First-principles data

Task: estimate the evGW0@r²SCAN result for MgCuInTe2S [Cm, No. 8].
Answer: theoretical energy band gap 0.58 eV